DFT results

r2SCAN meta-GGA predicts that rhombohedral TaWGe$_2$ [R$\bar{3}$m] has an electronic DOS in a window of about ±0.2 eV centered on the Fermi energy of 0.797 states/eV per atom and a mean magnitude of the group velocity on the Fermi surface of 4.000 10⁵ m/s.
vdW-DF2 gives trigonal ordered In$_{0.5}$Ga$_{0.5}$As [P3m1] a B$_0$ of 39 GPa.
DFT (PBE) predicts that tetragonal ordered Hf$_{0.5}$Ti$_{0.5}$S$_2$ [I4$_1$/amd] has a softest optical mode frequency at q = 0 (negative if unstable) of -38.14 1/cm.
CHGNet 0.3.0 (machine-learned potential) gives BaCoSO [Cmcm] (+2.25% uniaxial strain along [010]) an energy difference ΔE with respect to the unstrained lattice of 0.730 meV per atom and a σ$_{uniaxial}$ (tensile > 0) of 0.521 GPa.
DFT-LDA predicts that beta-Zn2V2O7 [C2/m] has an effective mass of electrons of 1.29 m0.
rev-vdW-DF2 predicts that tetragonal CuSn$_3$O$_4$ [P4mm] has a V/N of 16.7 Å3/atom.
DFT (PBE) predicts that a sheet of CrBr3 has a conduction band minimum below the vacuum level of 4.48 eV.
r2SCAN meta-GGA gives GeSc2Se2Te2 [I-4m2] (+0.8% biaxial strain in the (001) plane) a V/N of 27.0 Å3/atom.